Within HSE06 on r2SCAN geometries, a Ga atom (bonded to 4 O; 3.31 Å from the defect) at an O vacancy (charge +2; the missing O was bonded to 3 Zn; nearest metals Zn at 2.1 Å, Zn at 2.7 Å, Zn at 2.7 Å, Ga at 3.2 Å and Zn at 3.3 Å) in amorphous gallium zinc oxide with an atomic Ga:Zn ratio of 1:2 (remark: such values missed their lab check; a learned potential made the glass; includes a lasting rearrangement of the glass) is found to have a ⁷¹Ga C_Q of 20.6 MHz. Within LAK on r2SCAN geometries, a Ga atom (bonded to 4 O; 2.98 Å from the defect) at an O vacancy (charge +2; the missing O was bonded to 2 Ga and 1 Zn; nearest metals Zn at 1.8 Å, Ga at 2.0 Å, Ga at 2.4 Å, Ga at 3.0 Å and Zn at 3.2 Å) in amorphous gallium zinc oxide with an atomic Ga:Zn ratio of 1:1 (remark: such values missed their lab check; a learned potential made the glass) is found to have a ⁷¹Ga C_Q of 16.9 MHz. Within r2SCAN meta-GGA, a Ga atom (bonded to 5 O at 1.86 to 2.35 Å) in amorphous In-Ga oxide (In:Ga = 2:1) (defect-free, quenched sample 7) (remark: such values missed their lab check; a learned potential made the glass) is found to have a ⁷¹Ga C_Q of 19.5 MHz and a η (EFG) of 0.87. A Ga atom (bonded to 4 O at 1.80 to 1.93 Å) in amorphous indium gallium oxide with an atomic In:Ga ratio of 1:2 (melt-quench model no. 8, without defects) was studied in HSE06 on r2SCAN geometries (remark: such values missed their lab check; a learned potential made the glass), where its ⁷¹Ga C_Q equals 23.5 MHz. Within r2SCAN meta-GGA, a Ga atom (neighbours O at 1.82, 1.83, 1.85 and 1.93 Å; nearest metal In at 3.03 Å; 2.91 Å from the defect) at interstitial H (charge +1; as a hydroxyl; nearest metals Ga at 2.4 Å, Ga at 2.5 Å, Ga at 2.9 Å, Ga at 2.9 Å and In at 3.4 Å) in amorphous indium gallium zinc oxide with an atomic ratio of In:Ga:Zn = 2:3:1 (remark: such values missed their lab check; a learned potential made the glass) is found to have a ⁷¹Ga C_Q of 19.2 MHz and a η (EFG) of 0.18. Within r2SCAN meta-GGA, a Ga atom (bonded to 4 O; 3.88 Å from the defect) at interstitial H (charge -1; as H on metal; nearest metals Ga at 1.6 Å, Zn at 1.9 Å, Ga at 3.0 Å, Ga at 3.3 Å and Ga at 3.6 Å) in amorphous gallium zinc oxide with an atomic Ga:Zn ratio of 2:1 (remark: such values missed their lab check; a learned potential made the glass; usually not the lowest form at this charge; includes a lasting rearrangement of the glass) is found to have a ⁷¹Ga C_Q of 17.1 MHz and a η (EFG) of 0.36. Within LAK on r2SCAN geometries, a Ga atom (bonded to 5 O; 3.61 Å from the defect) at interstitial H (charge +1; as a hydroxyl; nearest metals Ga at 2.4 Å, Zn at 2.5 Å, Ga at 3.1 Å, Ga at 3.2 Å and Ga at 3.3 Å) in amorphous indium gallium zinc oxide with an atomic ratio of In:Ga:Zn = 1:4:1 (remark: such values missed their lab check; a learned potential made the glass; includes a lasting rearrangement of the glass) is found to have a ⁷¹Ga C_Q of 7.4 MHz. A Ga atom (bonded to 5 O; 3.55 Å from the defect) at interstitial H (charge -1; as H on metal; nearest metals Zn at 1.7 Å, Zn at 1.8 Å, Ga at 3.1 Å, Zn at 3.1 Å and Ga at 3.2 Å) in amorphous indium gallium zinc oxide with an atomic ratio of In:Ga:Zn = 3:2:1 was studied in r2SCAN meta-GGA (remark: such values missed their lab check; a learned potential made the glass; usually not the lowest form at this charge), where its ⁷¹Ga C_Q equals -6.2 MHz and its η (EFG) equals 0.76. A Ga atom (bonded to 4 O at 1.83 to 1.87 Å) in amorphous indium gallium zinc oxide with an atomic ratio of In:Ga:Zn = 1:3:6 (melt-quench model no. 8, without defects) was studied in HSE06 on r2SCAN geometries (remark: such values missed their lab check; a learned potential made the glass), where its ⁷¹Ga C_Q equals 14.5 MHz. A Ga atom (bonded to 4 O at 1.82 to 1.91 Å) in amorphous In-Ga oxide (In:Ga = 1:5) (defect-free, quenched sample 5) was studied in r2SCAN meta-GGA (remark: such values missed their lab check; a learned potential made the glass), where its ⁷¹Ga C_Q equals 16.2 MHz and its η (EFG) equals 0.87. Within r2SCAN meta-GGA, a Ga atom (bonded to 5 O; to 4 O without the defect; 3.21 Å from the defect) at an O vacancy (charge +2; the missing O was bonded to 2 In and 1 Ga; nearest metals In at 2.3 Å, Ga at 2.3 Å, In at 2.4 Å, Ga at 3.2 Å and In at 3.4 Å) in amorphous indium gallium oxide with an atomic In:Ga ratio of 3:1 (remark: such values missed their lab check; a learned potential made the glass; includes a lasting rearrangement of the glass) is found to have a ⁷¹Ga C_Q of -9.0 MHz and a η (EFG) of 0.68. A Ga atom (bonded to 4 O; 3.14 Å from the defect) at interstitial H (charge -1; as H on metal; nearest metals Zn at 1.7 Å, In at 1.8 Å, Zn at 2.8 Å, Ga at 3.1 Å and In at 3.2 Å) in amorphous indium gallium zinc oxide with an atomic ratio of In:Ga:Zn = 3:1:1 was studied in r2SCAN meta-GGA (remark: such values missed their lab check; a learned potential made the glass; usually not the lowest form at this charge), where its ⁷¹Ga C_Q equals 15.1 MHz and its η (EFG) equals 0.58. Within LAK on r2SCAN geometries, a Ga atom (bonded to 4 O; 3.43 Å from the defect) at interstitial H (charge -1; as a hydroxyl; nearest metals Ga at 2.5 Å, Zn at 2.5 Å, Ga at 2.6 Å, Ga at 2.7 Å and Ga at 2.9 Å) in amorphous gallium zinc oxide with an atomic Ga:Zn ratio of 5:1 (remark: such values missed their lab check; a learned potential made the glass; metals trap two of the electrons) is found to have a ⁷¹Ga C_Q of -8.8 MHz. A Ga atom (bonded to 4 O at 1.80 to 1.94 Å) in amorphous In-Ga-Zn oxide (In:Ga:Zn = 1:2:1) (defect-free, quenched sample 6) was studied in HSE06 on r2SCAN geometries (remark: such values missed their lab check; a learned potential made the glass), where its ⁷¹Ga C_Q equals -22.5 MHz. A Ga atom (bonded to 4 O; 2.94 Å from the defect) at interstitial H (charge -1; as a hydroxyl; nearest metals In at 2.4 Å, In at 2.7 Å, In at 2.8 Å, Ga at 2.9 Å and In at 3.4 Å) in amorphous indium gallium zinc oxide with an atomic ratio of In:Ga:Zn = 10:1:1 was studied in LAK on r2SCAN geometries (remark: such values missed their lab check; a learned potential made the glass; the structure isn't a minimum in HSE06; it may ionize in a larger cell; metals trap two of the electrons, and in HSE06 such forms are almost never as stable as charge +1; includes a lasting rearrangement of the glass), where its ⁷¹Ga C_Q equals -16.3 MHz. A Ga atom (bonded to 4 O; 3.72 Å from the defect) at interstitial H (charge -1; as H on metal; nearest metals In at 1.8 Å, In at 2.0 Å, Ga at 3.1 Å, Ga at 3.5 Å and Ga at 3.7 Å) in amorphous indium gallium oxide with an atomic In:Ga ratio of 1:1 was studied in LAK on r2SCAN geometries (remark: such values missed their lab check; a learned potential made the glass; usually not the lowest form at this charge), where its ⁷¹Ga C_Q equals -14.7 MHz.